DFT-LDA predicts that L1₁-ordered PtCu (+1% isotropic strain within the (0001) plane) has a mean Fermi velocity of 7.329 10⁵ m/s, an energy relative to the unstrained cell of 3.095 meV/atom and a mean in-plane stress, positive in tension of 4.201 GPa.

rigid-ion Morse (force field) gives LiAlSn2O6 (R3) a shear modulus (Hill average) of 72.71 GPa, a Young's modulus (Hill average) of 190.9 GPa, an elastic constant C11 of 315.1 GPa, an elastic constant C12 of 118.5 GPa, an elastic constant C13 of 94.92 GPa and an elastic constant C33 of 287.0 GPa.

DFT (PBE) gives SrLaInO4 (I4mm) a mean electron mass of 0.37 m_e.

DFT (PBE) predicts that TiVMn (#74) has a density of 6.179 g/cm³, a mean distance to the nearest neighbour of 2.556 Å, a lattice constant a of 4.847 Å, a lattice constant b of 5.002 Å, a lattice constant c of 6.816 Å and a mean distance from the Ti site to its 16 nearest neighbours of 2.899 Å.

PBEsol+D3(BJ) predicts that InGaSe2 (#187) has a computed band gap of 0.54 eV.

MEAM (force field) gives PdNi7 (#10) a lowest optical phonon at the zone centre (negative if imaginary) of 98.35 cm⁻¹.

DFT (PBE) predicts that Cd2SbCl (#166) has a volume of 27.8 Å³/atom.

r2SCAN meta-GGA gives an atomically thin sheet of SnSSe (remark: doubtful) an electron affinity of 4.94 eV.